Ta₅Au(100) surface (space group Cmmm), 3.4 Å film by DFT (PBEsol) (remark: doubtful) -> average DOS within approximately ±0.2 eV of the Fermi level 1.285 states/eV per atom